Crystal  Functional  Remark  top zone-centre optical mode [cm⁻¹]
C11b Cr2Al  CHGNet 0.3.0 (machine-learned potential)  without LO-TO splitting  322